1. wurtzite AlN [P63mc], C on N's site next to Ga on Al's site, charge -1, C3v symmetry: r2SCAN average distance between the defect C atom and 3 neighboring Al atoms 1.889 angstrom, total magnetic moment (spin contribution) 0 μ_B